First-principles data

r2SCAN+rVV10 with HSE06 band edges run on monoclinic As₂Se₃, C_Se, occupying 4e with 2 As neighbours at an average 2.41 Å (remark: a further charge may be stable; a lower state may be missing) finished: highest stable charge = 0.00 e, lowest stable charge = -2 e
DD-RSH-CAM run on C (Fd-3m), interstitial Pt (remark: a lower state may be missing; this method missed its lab check) finished: highest stable charge = 2 e, lowest stable charge = -2 e
r2SCAN+rVV10 run on MgCp2 adsorbed on Si(110), with one H on each top Si atom, associative (non-dissociative) adsorption at 0.80 nm⁻² finished: net Bader charge on the adsorbate = 0.02 e, vacuum level shift on adsorption = -0.16 eV
r2SCAN+rVV10 run on polar orthorhombic (Pca21) ZrO₂ with Te on 12.5% of the cation sites, σ = 0, one Zr₂₈Te₄O₆₄ SQS supercell, coherent polarization reversal with polar/spacer layer exchange (remark: this method missed its lab check; real films switch at far lower fields) finished: intrinsic coercive field from the path's steepest slope (forward) = 24.9 MV/cm, intrinsic coercive field from the path's steepest slope (backward) = 21.8 MV/cm
rev-vdW-DF2 run on Rh(cyclo[C(CHCH3)CHCHCHCH])(chd) adsorbed on Rh(111), chd: 1,3-cyclohexadiene (remark: this method missed its lab check) finished: formation energy (against Rh(s), CH4(g) and H2(g)) = 10.59 eV
harmonic transition-state theory on r2SCAN+rVV10//rev-vdW-DF2 run on cyclo[C(CHCH₃)CHCHCHCH]* → CH₃CHC(CH)CHCHCH* on Si-terminated CoSi₂(111) (remark: the same calculation in rev-vdW-DF2 missed its lab check on barriers) finished: log10 of the forward rate constant in s⁻¹ (200 °C) = 4.0, log10 of the forward rate constant in s⁻¹ (300 °C) = 5.5, log10 of the forward rate constant in s⁻¹ (400 °C) = 6.5, log10 of the backward rate constant in s⁻¹ (300 °C) = 7.1, log10 of the reaction probability per collision from the gas (300 °C) = 0.0
ωB97M-V//PBE0-D3(BJ) in PySCF run on gas-phase reaction Si(nPr)(OMe)3 + H2O → Si(nPr)(OH)(OMe)2 + MeOH (remark: not checked against measurements; the barrier from the reactants' complex may be much higher) finished: activation enthalpy at 298 K (one step, from separated reactants) = 91.0 kJ/mol
r2SCAN + T-matrix and Boltzmann transport run on tetragonal rutile SnO₂, Nb_Sn, 1×10²⁰ cm⁻³ of defects in the +1 charge state, neglecting phonon-carrier scattering (remark: this method missed its lab check on dopants that give free carriers; the defect's scattering is probably a little low; the change in the bonds probably reaches beyond the atoms calculated) finished: lattice thermal conductivity at 300 K (perpendicular to c) = 35.8 W/(m K), lattice thermal conductivity at 300 K (along c) = 51.6 W/(m K)